Task: estimate the r²SCAN result for a 2D sheet of S$_8$Sn$_3$Ti (P2/m, #10) (layer count 2).
Answer: electron effective mass 0.45 m0